Calculated properties

| compound | space group | case | experimental value | theory | remark | result |
|---|---|---|---|---|---|---|
| GaIn3Se3S | P3m1 | +2.4% uniaxial deformation along [11-20] | - | SevenNet-0+D3(BJ) (machine-learned potential) | - | volume 28 Å³/atom |
| AlGa4P5 | R3m | -0.75% biaxial strain parallel to (0001) | - | DFT (LDA) | - | strain component in the direction normal to (0001) 0.368 % |
| ScBiSe2Te | R3m | - | - | DFT (LDA) | - | minimum optical phonon frequency ω_min at the Γ point (imaginary modes negative) 52.68 cm⁻¹ |
| wurtzite InSb | - | +3.6% uniaxial deformation along [11-20] | unstrained InSb (F-43m): band gap = 0.17 eV (298 K, direct) | DFT (r2SCAN) | - | computed energy gap 0.0 eV |
| GeSb2SeTe3 | Imm2 | - | - | DFT-PBEsol | - | unit-cell parameter a 5.900 angstrom; cell parameter along the b axis 5.964 angstrom; unit-cell parameter c 11.95 angstrom; ρ_calc 6.145 g/cc; mean NN distance 2.784 angstrom |
| SnGeTe2 | P2/m | P4/mmm-ordered | - | DFT-PBE | doubtful: it includes the strain energy of another functional's geometry | configurational energy (P2/m ordering taken as zero) 17.47 meV/atom |
| SnPb2SSe2 | Immm | +0.75% uniaxial deformation along [100] | - | DFT-PBE | - | volume 29 Å³/atom |
| NiZrSi2 | Pmn2_1 | +0.5% biaxial strain parallel to (001) | - | MACE-MPA-0 (machine-learned potential) | - | volume 14 Å³/atom |
| LuGaAl2O6 | R3 | - | - | TPSS | - | computed energy gap 4.1 eV |
| AlIn6P5As2 | I4mm | - | - | PET-OMAD-S (machine-learned potential) | - | bulk modulus B0 65 GPa |
| Zn3Pt3Si2 | Pmmm | - | - | WC | - | density of states within about 0.2 eV of the Fermi energy 0.304 states/eV per atom |
| MgZnO2 | P3m1 | - | Mg0.5Zn0.5O (alloy): band gap = 4.5 eV (film) | DFT-PBE | - | computed energy gap 1.8 eV |
| SnInPd | P3m1 | - | - | DFT-PBE | - | volume 22 Å³/atom |
| Si5Ge4Sn | R3m | P = 1 GPa | - | DFT (LDA) | - | computed energy gap 0.0 eV |
| AlNi | R-3m | input structure in space group C2/m | - | DFT (r2SCAN) | - | density of states within about 0.2 eV of the Fermi energy 0.378 states/eV per atom; avg. Fermi velocity vF 6.577 10⁵ m/s; ΔE relative to the CuPt-type structure 1.21 meV/atom |
| Al5Ga3Sr2 | P2 | -2.4% uniaxial deformation along [001] | - | PBE+D3(BJ) | - | density of states within about 0.2 eV of the Fermi energy 0.224 states/eV per atom |